Computed values

Within r²SCAN, an O atom (bonded to 3 Ga; to 4 Ga without the defect; 3.33 Å from the defect) at interstitial H (charge +1; as a hydroxyl; nearest metals Ga at 2.5 Å, Ga at 2.6 Å, In at 2.7 Å, Ga at 3.2 Å and Ga at 3.4 Å) in a-In-Ga-O (cation ratio In:Ga = 1:5) (remark: not checked against measurements; a learned potential made the glass; includes a lasting rearrangement of the glass; without the cell's charged background, about 0.2 eV higher per unit of positive charge; with the core hole its sign may differ) is found to have an O 1s binding energy shift without final-state effects, relative to the O average in the defect-free film of 0.00 eV and an O 1s BE shift (initial state only, same atom, defective minus pristine) of 0.22 eV.